First-principles data

Formula & Symmetry & System & Method & Remark & Result \\
\hline
Pd$_{4}$CuIn & C2/m, monoclinic & Zn replacing Pd (next to 2 Cu, 3 In and 7 Pd), substitution level 1/24 & PBEsol & - & substitution energy -0.44 eV \\
LiSbO$_{3}$(11$\bar{2}$0) surface & R$\bar{3}$c, rhombohedral & film thickness 7.8 Å & PBEsol & - & surface energy 1.52 J/m² \\
InSbTe$_{2}$(11$\bar{2}$0) surface & R3m, rhombohedral & film thickness 4.3 Å & sX-LDA & - & ionization energy 5.01 eV \\
Hf$_{2}$S$_{2}$SeTe & Pm, monoclinic & Nb replacing Hf (next to 2 S, 2 Se and 2 Te), substitution level 1/8 & rev-vdW-DF2 & doubtful & net spin moment of the cell 0.078 μB; largest spin moment on one atom 0.028 μB \\
AgZn4 & I4/mmm & (001) surface, 9.6 Å film & HSE12 & - & computed band gap 0.00 eV \\
Mn$_{6}$B$_{2}$Si & Immm, orthorhombic & neutral Si vacancy (10-fold site), relative to the pure elements, supercell of 36 atoms & MACE-MPA-0 (machine-learned potential) & - & formation energy 1.89 eV \\
GaAl2N2P & P3m1 & Pb substituting for Al (site 3 of 4), 1 in 16 & PBEsol & - & density of states within about 0.4 eV of the Fermi level 0.116 states/eV per atom \\
Ti$_{2}$Ru$_{3}$Ni$_{2}$Al$_{3}$(110) surface & C2/m, monoclinic & film thickness 8.0 Å & r2SCAN+rVV10 & - & density of states within about 0.2 eV of the Fermi level 0.500 states/eV per atom \\
Ac2FeN3 & Immm & Ru substituting for Fe, 1 in 6 & PBEsol & doubtful: the cell isn't fully relaxed & net spin moment of the cell 2.123 μB; largest spin moment on one atom 2.033 μB \\
Cr$_{3}$W$_{3}$Os$_{2}$S$_{8}$ & P1, triclinic & - & PBEsol & - & formation energy -0.38 eV per atom \\
TlSe-type InGaSe$_{2}$(100) surface & - & film thickness 8.1 Å & HSE06 & doubtful: it includes the strain energy of another functional's geometry & surface energy 0.08 J/m² \\
Sc5Co4Ga & P4/mmm & - & PBEsol & - & volume 15.3 Å³ per atom \\
Hf$_{2}$Co$_{6}$B & - & (111)-cut slab, thickness t ≈ 9 Å (ordered-cell indices), Ir substitution at the outermost Co sites & r²SCAN & doubtful & work function 5.20 eV \\
Zr$_{4}$NS & - & (110)-cut slab, ~8 Å slab cut parallel to {100} of the tetragonal parent structure, with O occupying the outermost S sites & HSE06 & - & work function 3.14 eV \\
Fe$_{3}$Co$_{2}$Ni(11$\bar{2}$0) surface & P3m1, trigonal & film thickness 3.7 Å & HSE06 & not the ground state; doubtful & work function 3.65 eV \\
MgRh$_{2}$PtB & P4/mmm, tetragonal & Ga replacing B, substitution level 1/8 & HSE12s & - & density of states within about 0.4 eV of the Fermi level 0.479 states/eV per atom \\
GaAlSbP & Pm, monoclinic & - & PBEsol+D3(BJ) & doubtful: it includes the strain energy of another functional's geometry & formation energy -0.18 eV per atom \\
CeIr$_{2}$Sn$_{2}$ & Cmme, orthorhombic & La replacing Ce, substitution level 1/6 & EV93 & - & density of states within about 0.4 eV of the Fermi level 1.159 states/eV per atom; spin polarisation near the Fermi level 46.58 %; net spin moment of the cell 4.318 μB; largest spin moment on one atom 0.782 μB \\
PuPd$_{2}$Si$_{2}$(100) surface & I4/mmm, tetragonal & film thickness 4.0 Å & r²SCAN & not the ground state & work function 4.15 eV \\
FePd3Cu & Cmcm & (010) surface, 8.9 Å film & HSE06 & - & magnetic moment 0.91 μB per atom \\
LiFeSiO$_{4}$ & Pc, monoclinic & neutral O vacancy (site 2 of 4), supercell size: 28 atoms & r²SCAN & - & largest shift of a host atom 0.225 Å \\
TiMoCo$_{6}$Al$_{4}$ & I4/mmm, tetragonal & - & PET-OMat-S (machine-learned potential) & - & bulk modulus 183 GPa \\
BiSeCl & Pnma, orthorhombic & - & PBEsol & - & hole mass (harmonic mean over directions) 1.518 m_e \\
HfSnS4 & Pmc21 & sheet, 1 layer & vdW-DF-cx & - & electron affinity 6.20 eV \\
Sr$_{5}$Cu$_{3}$ & Fmmm, orthorhombic & neutral Cu vacancy (9-fold site), supercell size: 32 atoms & r²SCAN & - & mean outward shift of the defect site's first shell of neighbours 0.189 Å; largest shift of a host atom 0.189 Å \\
La2Rh4ZnGe3 & C222 & - & r²SCAN & - & lattice constant a 6.007 Å; lattice constant b 6.009 Å; lattice constant c 10.26 Å \\
LuTaO$_{4}$ & C2/m, monoclinic & - & MACE-MPA-0 (machine-learned potential) & - & lowest optical phonon at the zone centre (negative if imaginary) 54.05 cm⁻¹ \\
Ti3Nb2C2N3 & I4/mmm & - & PET-OMAD-S (machine-learned potential) & - & bulk modulus 269 GPa \\
ScMoB$_{2}$(010) surface & Amm2, orthorhombic & film thickness 8.1 Å & PBEsol & - & density of states within about 0.2 eV of the Fermi level 0.667 states/eV per atom \\
SrInP & P3m1 & - & r²SCAN & - & lattice constant a 4.190 Å; lattice constant c 5.637 Å \\
Ir$_{4}$SbAs$_{3}$S$_{4}$ & R3, rhombohedral & - & PET-OMat-S (machine-learned potential) & - & formation energy -0.52 eV per atom \\
SrCa$_{3}$Ag$_{8}$Al$_{8}$ & I4mm, tetragonal & - & PET-MAD-S 1.6 (machine-learned potential) & - & bulk modulus 63 GPa \\